Calculated properties

- wurtzite-derived zinc silicon nitride, temperature: 300: Boltzmann equation in the hybrid HSE06 average κL at 300 K (HSE06, BTE) 54.80 W m-1 K-1, phonon thermal conductivity κph in the direction where it is lowest, from the Boltzmann equation with HSE06 at 300 K 51.24 W m-1 K-1, lattice thermal conductivity anisotropy ratio κ_max/κ_min at 300 K (BTE, HSE06) 1.19, phonon ⟨Γ/ω⟩ at 300 K (HSE06, BTE) 0.73 %, fractional contribution of the wave-like channel to κph at T = 300 K (BTE, HSE06 force constants) 0.41 %
- Zn4Sr2Ba [Immm]: r2SCAN magnetic moment 0.00 Bohr magnetons per atom
- Nb9TiBa4O18 (100) surface [P4/mmm]: r2SCAN surface energy 1.31 J m-2
- Mn3FeGe2 [Ibam], (010) surface: r2SCAN+rVV10 surface energy 1.21 J m-2